{"formula": "Fr4AmO5", "sg": "#5", "xc": "DFT-r2SCAN", "electron effective mass [m_e]": 23.00}
{"formula": "La3Ir2Ga4", "sg": "#12", "xc": "DFT-r2SCAN", "mean La Bader volume [Å3]": 21.8, "mean Ir Bader volume [Å3]": 27.7, "mean Ga Bader volume [Å3]": 20.6}
{"formula": "PtO2(O2)", "sg": "#12", "xc": "DFT-HSE06", "largest magnitude of the magnetisation integrated over one O-centred atomic sphere [μB]": 0.56}
{"formula": "Rb3LaPu2Se6", "sg": "#12", "xc": "r²SCAN+rVV10", "density-of-states mass of conduction electrons [m_e]": 8.1, "conduction-band effective DOS at 300 K [cm^-3]": 5.8e+20, "gap to the next-higher conduction band in the same spin channel [eV]": 0.02, "spin splitting between the conduction band edges [eV]": 0.92, "hole effective mass m_p* [m_e]": 1.6, "DOS effective mass m*_DOS (holes) [m_e]": 1.1}
{"formula": "U2NpO6", "sg": "#164", "xc": "r²SCAN+U", "atomic volume [A^3/atom]": 13.6}
{"formula": "MnPtSnO6", "sg": "P42nm", "xc": "DFT-HSE06", "calculated minimum direct band gap [eV]": 2.07, "calculated band gap with SOC [eV]": 1.92}
{"formula": "Ba2Zn15Al2", "sg": "#166", "xc": "DFT-r2SCAN", "atomic volume [A^3/atom]": 17.5}
{"formula": "La4YGa5", "sg": "#123", "xc": "DFT-r2SCAN", "mean La Bader volume [Å3]": 24.7, "mean Y Bader volume [Å3]": 17.3, "mean Ga Bader volume [Å3]": 28.7}
{"formula": "V6Cr2Ga", "sg": "#12", "xc": "DFT-r2SCAN", "C46 [GPa]": 6.2}
{"formula": "BaAg2SnSeS3", "sg": "#1", "xc": "r²SCAN+rVV10", "bulk-to-shear modulus ratio": 2.43, "longitudinal sound velocity v_L [km/s]": 3.46, "shear sound velocity [km/s]": 1.78, "average sound velocity [km/s]": 2.00, "Debye temp. [K]": 202, "κ_ph,min [W/m-K]": 0.45}
{"formula": "CuNi2S3", "sg": "Fdd2", "xc": "DFT-r2SCAN", "heat of formation [eV per atom]": -0.38}
{"formula": "HAsTeO5", "sg": "#14", "xc": "r²SCAN+rVV10", "magnitude of the As quadrupole coupling constant [MHz]": 54.3, "highest As NQR frequency [MHz]": 27.8, "EFG V_zz (Te) [×10²¹ V/m²]": -47.1, "EFG asymmetry (Te)": 0.07}
{"formula": "ZrH2Cl3", "sg": "#194", "xc": "r²SCAN+rVV10", "atomic volume [A^3/atom]": 22.2}
{"formula": "Be2Cm2GeO7", "sg": "P-421m", "xc": "DFT-r2SCAN", "magnitude of the Ge quadrupole coupling constant [MHz]": 6.87, "highest Ge NQR frequency [MHz]": 1.15}
{"formula": "RbCaInCl4", "sg": "I4mm", "xc": "r²SCAN+rVV10", "atomic volume [A^3/atom]": 31.9}
{"formula": "MnCrV4O12", "sg": "P1", "xc": "DFT-HSE06", "calculated band gap E_g [eV]": 1.46}
{"formula": "La2Pd6Ga", "sg": "#166", "xc": "DFT-r2SCAN", "unscreened Drude plasma energy [eV]": 3.85, "minimum unscreened plasma energy over polarizations [eV]": 3.28, "position of the lowest plasmon resonance [eV]": 9.74, "opaque-surface solar absorptance α_sol [%]": 47, "visible light transmittance of a 10 nm film [%]": 23, "width of the hyperbolic region [eV]": 0.00}
{"formula": "Sc4Ru3Al", "sg": "R-3m", "xc": "DFT-r2SCAN", "absorption cross section per unit volume of a small sphere in water from 400 to 700 nm [μm²/μm³]": 15, "absorption cross section per unit volume of a small sphere in water from 700 to 1350 nm [μm²/μm³]": 6.2}
{"formula": "C9H6O8Pb2", "sg": "#2", "xc": "r²SCAN+rVV10", "bulk-to-shear modulus ratio": 2.11, "longitudinal sound velocity v_L [km/s]": 3.45, "shear sound velocity [km/s]": 1.86, "average sound velocity [km/s]": 2.08, "Debye temp. [K]": 281, "κ_ph,min [W/m-K]": 0.83}
{"formula": "C17H16BrClN2Pt", "sg": "#2", "xc": "r²SCAN+rVV10", "occupation n_2p per N atom": 3.4, "occupied N 2p band centre relative to the VBM [eV]": -6.16, "occupation n_1s per H atom": 0.7, "occupied H 1s band centre relative to the VBM [eV]": -5.95, "occupation n_5d per Pt atom": 8.5, "occupied Pt 5d band centre relative to the VBM [eV]": -1.35}
{"formula": "W5RuIr4", "sg": "#123", "xc": "DFT-r2SCAN", "W 5d PDOS at E_F (states/eV/W atom)": 0.53, "Ru 4d PDOS at E_F (states/eV/Ru atom)": 0.77, "Ir 5d PDOS at E_F (states/eV/Ir atom)": 0.29}
{"formula": "C13H10F3NO2", "sg": "#2", "xc": "r²SCAN+rVV10", "mean C Bader volume [Å3]": 8.3, "mean H Bader volume [Å3]": 6.0, "mean O Bader volume [Å3]": 15.8, "mean N Bader volume [Å3]": 13.7, "mean F Bader volume [Å3]": 14.5}
{"formula": "Ce3NiSi3", "sg": "Imm2", "xc": "DFT-r2SCAN", "magnetization [T]": 0.27, "spin polarization at E_F [%]": 64}
{"formula": "Y3Rh2PtSn3", "sg": "#189", "xc": "DFT-r2SCAN", "occupation n_5s per Sn atom": 1.3, "occupied Sn 5s band center relative to the Fermi level [eV]": -7.85, "occupation n_5p per Sn atom": 2.8, "occupied Sn 5p band center relative to the Fermi level [eV]": -2.93}